{"compound": "monoclinic hafnium(IV) oxide", "space_group": "P2₁/c", "system": "In substituting for Hf neighboring a H interstitial defect (In(Hf)–Hᵢ), charge -1, spin 1/2, about C1 symmetry, nucleus: H with 1 O at 0.98 Å and 1 Hf at 2.38 Å, part of the defect, 2.38 Å from the atom with the most spin", "method": "HSE06", "remark": "this charge is never the stable one", "isotropic hyperfine constant a of the ¹H nucleus [MHz]": 7.43, "axial component b of the ¹H hyperfine tensor (with A∥ = a + 2b) [MHz]": 2.01, "spin-up minus spin-down electron count in the atom's Voronoi cell [electrons]": 0.011, "atomic s spin population ρs (PAW sphere) [electrons]": 0.002}
{"compound": "h-BN", "space_group": "P63/mmc", "system": "N on B's site next to interstitial H, at the measured lattice, charge -2, spin 1/2, about C1 symmetry, nucleus: H with 1 N at 1.05 Å, part of the defect, 2.74 Å from the atom with the most spin", "method": "r2SCAN on HSE06 geometries", "isotropic hyperfine constant a of the ¹H nucleus [MHz]": -1.24, "axial component b of the ¹H hyperfine tensor (with A∥ = a + 2b) [MHz]": 7.59, "spin-up minus spin-down electron count in the atom's Voronoi cell [electrons]": 0.018}
{"compound": "θ-Al2O3", "space_group": "C2/m", "system": "vacancy of Al next to interstitial H, charge 0, spin 1, on the Al site with 4 O at a mean 1.77 Å, about C1 symmetry, nucleus: H with 1 O at 0.97 Å, part of the defect, 6.21 Å from the atom with the most spin", "method": "DD-PBE0 on HSE06 geometries", "isotropic hyperfine constant a of the ¹H nucleus [MHz]": -0.07, "axial component b of the ¹H hyperfine tensor (with A∥ = a + 2b) [MHz]": 1.73, "spin-up minus spin-down electron count in the atom's Voronoi cell [electrons]": 0.001}
{"compound": "aluminium nitride", "system": "Be substituting for Al neighboring a H interstitial defect (Be(Al)–Hᵢ), charge -1, spin 1/2, about Cs symmetry, nucleus: H with 3 Al at 1.94 to 2.05 Å and 3 N at 2.01 to 2.14 Å, part of the defect and with the most spin", "method": "DD-PBE0 on HSE06 geometries", "remark": "this charge is never the stable one", "isotropic hyperfine constant a of the ¹H nucleus [MHz]": 1102, "axial component b of the ¹H hyperfine tensor (with A∥ = a + 2b) [MHz]": 1.80, "spin-up minus spin-down electron count in the atom's Voronoi cell [electrons]": 0.526}
{"compound": "hafnium zirconate", "space_group": "Pc", "system": "Sr substituting for Hf neighboring a H interstitial defect (Sr(Hf)–Hᵢ), polar orthorhombic phase, Hf and Zr in alternate (001) planes, charge 0, spin 1/2, about C1 symmetry, nucleus: H with 1 O at 0.97 Å, 1 Zr at 2.42 Å, 1 Hf at 2.43 Å and 1 Sr at 2.81 Å, part of the defect, 3.95 Å from the atom with the most spin", "method": "HSE06", "remark": "this charge is never the stable one", "isotropic hyperfine constant a of the ¹H nucleus [MHz]": -0.04, "axial component b of the ¹H hyperfine tensor (with A∥ = a + 2b) [MHz]": 0.93, "spin-up minus spin-down electron count in the atom's Voronoi cell [electrons]": 0.000}
{"compound": "diamond (carbon)", "system": "substitutional Mg dopant neighboring a H interstitial defect (Mg(C)–Hᵢ), charge 0, spin 1/2, about Cs symmetry, nucleus: H with 1 C at 1.04 Å and 1 Mg at 1.56 Å, part of the defect, 2.41 Å from the atom with the most spin", "method": "DD-PBE0 on HSE06 geometries", "isotropic hyperfine constant a of the ¹H nucleus [MHz]": -1.49, "axial component b of the ¹H hyperfine tensor (with A∥ = a + 2b) [MHz]": -3.40, "spin-up minus spin-down electron count in the atom's Voronoi cell [electrons]": 0.012}